| Compound | Space group | Functional | Remark | Result |
|---|---|---|---|---|
| monoclinic AsBa₂BiIn | P2₁/m | r2SCAN+rVV10 | - | electrons per atom (filled shells, Ba 5p) 6.0; band centre from the Fermi level (filled shells, Ba 5p) -14.00 eV; electrons per atom (filled shells, In 5s) 1.3; band centre from the Fermi level (filled shells, In 5s) -5.89 eV; electrons per atom (filled shells, In 5p) 2.2; electrons per atom (filled shells, Bi 6s) 1.7 |
| TiNb2V2B6 | Cmmm | DFT (r2SCAN) | - | states at the Fermi level 0.22 per eV per atom |
| monoclinic C₁₆H₆O₈Pb₂ | C2/m | hybrid DFT (HSE06) | - | calculated band gap 3.2 eV |
| triclinic Br₆InNaSn₂ | P1 | r2SCAN+rVV10 | - | mean Bader charge (Na) 0.88 e; mean Bader charge (In) 0.75 e; mean Bader charge (Sn) 1.15 e; mean Bader charge (Br) -0.66 e |
| monoclinic Cl₈Sn₂U | C2/m | r2SCAN+rVV10 | - | mean Bader basin volume (U) 19.0 Å³; mean Bader basin volume (Sn) 23.9 Å³; mean Bader basin volume (Cl) 32.1 Å³ |
| hexagonal GaIr₃Zr₂ | P6₃/mmc | DFT (r2SCAN) | - | states at the Fermi level per eV per atom of its element (Zr 4d) 0.82; states at the Fermi level per eV per atom of its element (Ir 5d) 0.46; states at the Fermi level per eV per atom of its element (Ga 4s) 0.049; states at the Fermi level per eV per atom of its element (Ga 4p) 0.48 |
| tetragonal InPPd₅ | P4/mmm | DFT (r2SCAN) | - | colour CIELAB (L*) 83; colour CIELAB (a*) -3; colour CIELAB (b*) 3; colour CIELAB (C*) 4 |
| orthorhombic Ag₂Au₂Ca₇ | Imm2 | DFT (r2SCAN) | metallic, and in good metals electrons carry most of the heat | bulk over shear modulus 2.84; longitudinal sound speed 3.35 km/s; transverse sound speed 1.64 km/s; mean sound speed 1.84 km/s; Debye temperature 177 K; minimum lattice thermal conductivity 0.39 W/(m K) |
| monoclinic AuCu₂F₈ | C2/m | r2SCAN+rVV10 shifted to the HSE06 gap | - | refractive index at 589 nm (at 30° from a) 1.69; refractive index at 589 nm (along b) 1.77; refractive index at 589 nm (at 12° from c) 2.17 |
| monoclinic K₂Mg₃S₄ | P2/c | r2SCAN+rVV10 | - | volume 25 Å³ per atom |
| tetragonal Fe₄InIr₂Si | P4̄m2 | DFT (r2SCAN) | - | electrons per atom (filled shells, Fe 3d) 6.7; band centre from the Fermi level (filled shells, Fe 3d) -2.83 eV; electrons per atom (filled shells, Ir 5d) 8.2; band centre from the Fermi level (filled shells, Ir 5d) -3.54 eV; electrons per atom (filled shells, In 5s) 1.2; band centre from the Fermi level (filled shells, In 5s) -7.32 eV |
| orthorhombic CdFrSe₃Tb | Cmcm | r2SCAN+rVV10 | - | electron mass (along c) 0.26 m_e; electron mass (along a) 0.26 m_e; electron mass (along b) 0.31 m_e |
| WCrMn2Fe2Al2 | P-4m2 | DFT (r2SCAN) | - | sizes of spin moments (with spin-orbit coupling, Cr) 2.95 μB; sizes of spin moments (with spin-orbit coupling, Mn) 3.26 μB; sizes of spin moments (with spin-orbit coupling, Fe) 2.60 μB |
| cubic F₆RhSb | Fm3̄m | hybrid DFT (HSE06) | - | calculated least direct gap 2.97 eV; calculated band gap with spin-orbit coupling 2.93 eV; calculated least direct gap with spin-orbit coupling 2.93 eV |
| rhombohedral Nd₂Zn₁₇ | R3̄m | DFT (r2SCAN) | - | states at the Fermi level per eV per atom of its element (Nd 5d) 0.64; states at the Fermi level per eV per atom of its element (Zn 3d) 0.005 |
| orthorhombic Au₂Ca₇Pt₂ | Imm2 | DFT (r2SCAN) | - | states at the Fermi level per eV per atom of its element (Ca 3d) 0.31; states at the Fermi level per eV per atom of its element (Pt 5d) 0.075; states at the Fermi level per eV per atom of its element (Au 5d) 0.025 |